Calculated properties

[r²SCAN+D3(BJ)-ATM] ordered Mg₂Sn₁.₅Ge₁.₅O₈ in P3m1, neutral Hᵢ, vs. pure elements, 26 atoms/cell: formation enthalpy = 1.2 eV
[HSE06+BSE] ordered InSe₀.₅S₀.₅ in Imm2, sheet, number of layers: 1: binding energy of the lowest Q = 0 exciton = 0.573 eV